Computed values

Q: What does DFT (r2SCAN) give for LaNiSb2 in P4/nmm?
A: The atomic volume is 24.6 Å3/atom.